Calculated properties

Within r2SCAN with HSE06 band edges, a Cd substitutional on C in zinc-blende silicon carbide (atoms exchanged with reservoirs of the pure elements) (remark: not converged with the cell's size; an unsure finite-size correction; not checked against measurements) is found to have an energy of defect formation with the Fermi level at the gap centre of 8.55 eV and an equilibrium charge state for a mid-gap Fermi level of 3 e.
Within rev-vdW-DF2 with HSE06 band edges, the Na interstitial in 2H-tungsten diselenide (atoms exchanged with reservoirs of the pure elements) (remark: a lower state may be missing; not checked against measurements) is found to have an energy of defect formation with the Fermi level at the gap centre of 0.22 eV and an equilibrium charge state for a mid-gap Fermi level of 1 e.
Within HSE06 hybrid DFT, an Er substitutional on In in bixbyite indium oxide (24d Wyckoff site, 6-fold oxygen coordination, average distance 2.19 Å, chemical potentials equal to those of the pure elements) (remark: the guest's 4f shell is frozen; not checked against measurements) is found to have an energy of defect formation with the Fermi level at the gap centre of -4.82 eV, an equilibrium charge state for a mid-gap Fermi level of 0.00 e and a formation energy in the 0 charge state with the Fermi level at the valence band maximum of -4.82 eV.
The Mg interstitial in wurtzite indium nitride [P6$_{3}$mc] (atoms exchanged with reservoirs of the pure elements) was studied in r2SCAN with HSE06 band edges (remark: an unsure finite-size correction; a lower state may be missing; not checked against measurements), where its energy of defect formation with the Fermi level at the gap centre equals -1.17 eV and its equilibrium charge state for a mid-gap Fermi level equals 2 e.
A Cl substitutional on O in B1 magnesium oxide (atoms exchanged with reservoirs of the pure elements) was studied in HSE06 hybrid DFT (remark: not checked against measurements), where its energy of defect formation with the Fermi level at the gap centre equals 4.50 eV, its equilibrium charge state for a mid-gap Fermi level equals 1 e and its formation energy in the +1 charge state with the Fermi level at the valence band maximum equals 1.23 eV.
Within r2SCAN+rVV10 with HSE06 band edges, a Bi substitutional on As in zinc-blende indium arsenide [F$\bar{4}$3m] (atoms exchanged with reservoirs of the pure elements) (remark: not checked against measurements) is found to have an energy of defect formation with the Fermi level at the gap centre of 0.97 eV and an equilibrium charge state for a mid-gap Fermi level of 0.00 e.
Within rev-vdW-DF2 with HSE06 band edges, Zr on Ge's site in Ge4Se3S [P-1] (an ordered alloy, on the 2i site with 1 S + 2 Se neighbours at a mean 2.53 Å, with the pure elements as reservoirs) (remark: a lower state may be missing; not checked against measurements) is found to have an energy of defect formation with the Fermi level at the gap centre of -1.27 eV and an equilibrium charge state for a mid-gap Fermi level of 1 e.
The W interstitial in cubic zinc telluride (atoms exchanged with reservoirs of the pure elements) was studied in r2SCAN+rVV10 with HSE06 band edges (remark: a lower state may be missing; not checked against measurements), where its energy of defect formation with the Fermi level at the gap centre equals 5.45 eV and its equilibrium charge state for a mid-gap Fermi level equals 1 e.
A C substitutional on Hf in HZO [P$\bar{1}$] (ordered compound, μ$_{i}$ set to the pure elements) was studied in rev-vdW-DF2 with HSE06 band edges (remark: not checked against measurements), where its energy of defect formation with the Fermi level at the gap centre equals 8.85 eV and its equilibrium charge state for a mid-gap Fermi level equals 0.00 e.
Mg on Li's site in ferroelectric LiTaO3 [R3c] (with the pure elements as reservoirs) was studied in rev-vdW-DF2 with HSE06 band edges (remark: not checked against measurements), where its energy of defect formation with the Fermi level at the gap centre equals -1.64 eV and its equilibrium charge state for a mid-gap Fermi level equals 1 e.
Within HSE06 hybrid DFT, a P substitutional on Pb in tetragonal lead titanate (atoms exchanged with reservoirs of the pure elements) (remark: not checked against measurements) is found to have an energy of defect formation with the Fermi level at the gap centre of 0.23 eV, an equilibrium charge state for a mid-gap Fermi level of 1 e, a formation energy in the +3 charge state with the Fermi level at the valence band maximum of -4.20 eV, a formation energy in the +1 charge state with the Fermi level at the valence band maximum of -1.34 eV and a formation energy in the 0 charge state with the Fermi level at the valence band maximum of 1.41 eV.
Within rev-vdW-DF2 with HSE06 band edges, W on B's site in BN [F-43m] (with the pure elements as reservoirs) (remark: not converged with the cell's size; not checked against measurements) is found to have an energy of defect formation with the Fermi level at the gap centre of 11.98 eV and an equilibrium charge state for a mid-gap Fermi level of 1 e.
Interstitial Mg in α-As2Te3 [C2/m] (with the pure elements as reservoirs) was studied in rev-vdW-DF2 with HSE06 band edges (remark: a lower state may be missing; not checked against measurements), where its energy of defect formation with the Fermi level at the gap centre equals -0.87 eV and its equilibrium charge state for a mid-gap Fermi level equals 2 e.
F on O's site in cubic Y2O3 [Ia-3] (with the pure elements as reservoirs) was studied in rev-vdW-DF2 with HSE06 band edges (remark: not checked against measurements), where its energy of defect formation with the Fermi level at the gap centre equals -0.88 eV and its equilibrium charge state for a mid-gap Fermi level equals 1 e.
A Ni substitutional on Ga in GaAl$_{7}$N$_{8}$ (gallium aluminum nitride) [Cm] (ordered compound, μ$_{i}$ set to the pure elements) was studied in r2SCAN with HSE06 band edges (remark: not checked against measurements), where its energy of defect formation with the Fermi level at the gap centre equals 2.98 eV and its equilibrium charge state for a mid-gap Fermi level equals -1 e.
Within r2SCAN with HSE06 band edges, a Na substitutional on Al in corundum (alumina) (atoms exchanged with reservoirs of the pure elements) (remark: not checked against measurements) is found to have an energy of defect formation with the Fermi level at the gap centre of 4.64 eV and an equilibrium charge state for a mid-gap Fermi level of -2 e.